Calculated properties

PBEsol predicts that MgSnTe2 in R-3m has a volume of 29 Å³ per atom.

r2SCAN gives ZrCoNiGa in Imm2 (remark: doubtful) a volume of 14 Å³ per atom.

PET-OMat-S (machine-learned potential) gives NbCu in P2/m a volume of 15 Å³ per atom.

HSE06 gives BaInZnGa2 in F222 a volume of 24 Å³ per atom.

PET-MAD-S 1.6 (machine-learned potential) predicts that HfPdCuSn in F-43m has a volume of 17 Å³ per atom.

OFR2 gives Lu5YO9 in P31m a volume of 13 Å³ per atom.

PBEsol predicts that YAlN2 in P2/m has a volume of 12 Å³ per atom.

MACE-MPA-0 (machine-learned potential) predicts that CaNiGa6 in P4/mmm has a volume of 18 Å³ per atom.

PET-OMat-S (machine-learned potential) gives BeCN2 in I-42d (at 6 gigapascals) a volume of 9 Å³ per atom.

PBEsol gives ScZr2NbO8 in I-4 a volume of 11 Å³ per atom.

PBEsol gives CaZn3Se3Te in R3m a volume of 26 Å³ per atom.

HSE06 gives La2GaSi3 in Pmm2 a volume of 22 Å³ per atom.